Compound; Space group; Method; Calculated electronic band gap [eV]
monoclinic MgPdSi; P2_1/c, monoclinic; hybrid DFT (HSE06); 0.00
Ti2Pt2GeSi; Pm; hybrid DFT (HSE06); 1.65